First-principles data

Q: What does SOGGA give for Co₄NiNb [F4̄3m]?
A: The net magnetic moment μ is 0.64 μ_B/atom.

Q: What does HSE06 hybrid DFT give for CsCl-type CoSi (+4.5% [001]/[110] shear strain)?
A: The net magnetic moment μ is 0.48 μ_B/atom.